* Ir80C20 as a non-crystalline solid, quenched from the melt: GGA-PBEsol (remark: some light atoms bonded to each other; not fully relaxed; a learned potential made the glass) C-to-closest-C separation (typ.) 2.94 Å, typical interatomic distance from carbon to the closest iridium 1.98 Å, Ir-to-closest-Ir separation (typ.) 2.60 Å
* tantalum(III) nitride (TaN) (No. 187), randomly distributed substitutional C on N sites, 11.8 defects per 100 lattice sites, i.e. 24% of the N sublattice: GGA-PBEsol typical d_NN(C–C) 2.92 Å, typical distance d(C–N) to the closest N atom 2.87 Å, typical distance d(C–Ta) to the closest Ta atom 2.21 Å, typical d_NN(N–N) 2.86 Å, typical distance d(N–Ta) to the closest Ta atom 2.21 Å, typical d_NN(Ta–Ta) 2.86 Å
* cobalt monosilicide (CoSi) (No. 198), randomly distributed substitutional C on Si sites, 12.0 defects per 100 lattice sites, i.e. 24% of the Si sublattice: GGA-PBEsol (remark: many defects may have changed form on relaxing; not fully relaxed) typical d_NN(C–C) 2.73 Å, typical distance d(C–Si) to the closest Si atom 2.52 Å, typical distance d(C–Co) to the closest Co atom 1.91 Å, typical d_NN(Si–Si) 2.62 Å, typical distance d(Si–Co) to the closest Co atom 2.23 Å, typical d_NN(Co–Co) 2.50 Å
* Rh65C35 as a non-crystalline solid, quenched from the melt: GGA-PBEsol (remark: some light atoms bonded to each other; a learned potential made the glass) C-to-closest-C separation (typ.) 2.93 Å, typical interatomic distance from carbon to the closest rhodium 1.96 Å, Rh-to-closest-Rh separation (typ.) 2.66 Å
* CuAl2 (I4/mcm), randomly placed interstitial C atoms, 11.9 per 100 lattice sites: GGA-PBEsol typical d_NN(C–C) 3.37 Å, typical distance d(C–Cu) to the closest Cu atom 2.80 Å, typical distance d(C–Al) to the closest Al atom 1.97 Å, typical d_NN(Cu–Cu) 2.44 Å, typical distance d(Cu–Al) to the closest Al atom 2.47 Å, typical d_NN(Al–Al) 2.73 Å
* Mo65C35 as a non-crystalline solid, quenched from the melt: GGA-PBEsol (remark: some light atoms bonded to each other; a learned potential made the glass) C-to-closest-C separation (typ.) 2.88 Å, typical interatomic distance from carbon to the closest molybdenum 2.07 Å, Mo-to-closest-Mo separation (typ.) 2.66 Å
* titanium (Ti) (No. 194), randomly located carbon interstitial defects (C_i), concentration of 6.2 per 100 host sites: GGA-PBEsol typical d_NN(C–C) 3.38 Å, typical distance d(C–Ti) to the closest Ti atom 2.07 Å, typical d_NN(Ti–Ti) 2.83 Å